DFT results

We ran GGA-PBEsol on Al3P2As (P3m1) (-3.6% biaxial strain in the (0001) plane, other dimensions held) (remark: without LO-TO splitting) and found that its top optical phonon is 469 cm⁻¹.
When Sn3Ge3N8 (R3) is calculated with GGA-PBE (remark: without LO-TO splitting), the top optical phonon is 776 cm⁻¹.